DFT results

| crystal | space group | case | functional | remark | result |
|---|---|---|---|---|---|
| Ta<sub>2</sub>Si<sub>2</sub>CGe<sub>3</sub> | Cmm2 | at 4 GPa | DFT-LDA | - | average DOS within approximately ±0.4 eV of the Fermi level 0.406 states/eV per atom |
| CdHg<sub>2</sub>SeTe<sub>2</sub> | P3m1 | +3.6% shear strain between [1-100] and [11-20] | GGA-PBE | - | ΔE vs. the undeformed cell 1.902 meV per atom; tangential stress 0.528 GPa |
| Si<sub>2</sub>GeN<sub>4</sub> | P2<sub>1</sub>/m | -2% uniaxial strain along [010] | GGA-PBEsol | doubtful | average electron effective mass 0.54 m0 |
| CsCl-type RuAl | - | +1% biaxial strain in the (111) plane | GGA-PBE | without LO-TO splitting | top zone-centre optical mode 317 cm⁻¹ |